Calculated properties

Compound, Case, Theory, Result
supported Mo_3 cluster on a single layer of MoSe2, lowest-energy non-flat-lying structure, r2SCAN+rVV10, d_min(Mo-Mo) in the cluster 2.08 angstrom; nearest-neighbor distance to a surface Se atom 2.49 angstrom; overall charge state of the cluster from Bader charge analysis 0.73 e; net spin magnetization of the cluster by Hirshfeld partitioning 1.1 μB; adhesion energy relative to the free cluster frozen in its supported geometry (positive = bound) 2.84 eV
cluster of 2 Mo atoms on Cu(100), minimum-energy surface-parallel geometry, r2SCAN+rVV10, d_min(Mo-Mo) in the cluster 2.06 angstrom; nearest-neighbor distance to a surface Cu atom 2.56 angstrom; overall charge state of the cluster from Bader charge analysis 0.53 e; net spin magnetization of the cluster by Hirshfeld partitioning 0.0 μB; adhesion energy relative to the free cluster frozen in its supported geometry (positive = bound) 4.93 eV